{"formula": "cubic perovskite SrTaO3", "sg": "Pm-3m, cubic", "xc": "HSE06 hybrid DFT", "electronic density of states near the Fermi level (within about 0.2 eV) [states/eV per atom]": 0.186}
{"formula": "monoclinic Ca2Pd2Sn3Pb", "sg": "Cm, monoclinic", "xc": "PET-OMat-S (machine-learned potential)", "remark": "without LO-TO splitting", "highest-frequency Γ mode without LO–TO splitting [cm⁻¹]": 164}
{"formula": "monoclinic FeMn2Ni", "sg": "P2/m, monoclinic", "xc": "GGA-PBEsol", "remark": "doubtful", "average volume per atom [Å³/atom]": 10.6}
{"formula": "cubic Pb3MgO", "sg": "Pm-3m, cubic", "xc": "OFR2", "calculated energy gap [eV]": 0.00}